When vacancy-mediated cobalt diffusion in titanium silicide (TiSi2) (No. 70) (starting from Co_Si + V_Si, lowest-energy pair with Co moved to the Ti site, axes a < b < c) is calculated with PBEsol on r²SCAN geometries (remark: not checked against measurements; an upper bound; activation energies built on it missed their lab check), the migration energy along [1-10] is 1.20 eV, the upper bound on the migration barrier for three-dimensional diffusion is 1.31 eV and the E_saddle,max (solute hops) − E_min (solute–vacancy pair) is 1.00 eV.

We ran HSE06 on Pt migration by the interstitial mechanism in wurtzite ZnO (P63mc) (path: the lowest for long-range travel within one plane, charge 0) (remark: not checked against measurements) and found that its migration energy ΔEm is 1.38 eV.